DFT (PBEsol) gives hexagonal Cu2SeTe (space group P-6m2) a B0 of 97 GPa.